[r2SCAN+rVV10] KDySe2 in R-3m, no. 166 (remark: 4f levels left out): theoretical electronic band gap = 2.23 eV
[r2SCAN meta-GGA] Ni4Rh4Pt in I4/mmm, no. 139: theoretical electronic band gap = 0.00 eV
[HSE06 hybrid DFT] Co3Al in Cmcm, no. 63: theoretical electronic band gap = 0.00 eV
[HSE06 hybrid DFT] Sr3Cr2MoO9 in P-3m1, no. 164: theoretical electronic band gap = 2.40 eV
[HSE06 hybrid DFT] C4H9Li2MoNO9 in C2/m: theoretical electronic band gap = 5.18 eV
[r2SCAN+rVV10] C13H8CuN4O6 in P-1, no. 2: theoretical electronic band gap = 1.33 eV
[HSE06 hybrid DFT] YH2Br in R-3m, no. 166: theoretical electronic band gap = 2.40 eV
[HSE06 hybrid DFT] La3GdO4Br4 in P4mm, no. 99: theoretical electronic band gap = 5.36 eV
[HSE06 hybrid DFT] Hg2ZnTe3 in Cc, no. 9: theoretical electronic band gap = 0.66 eV
[r2SCAN+rVV10] NH4Sn(HPO4)F in Pnma: theoretical electronic band gap = 3.10 eV
[r2SCAN meta-GGA] Rb2SrOs2O7 in I4/mmm: theoretical electronic band gap = 0.67 eV
[HSE06 hybrid DFT] C28H40N2 in P-1: theoretical electronic band gap = 3.48 eV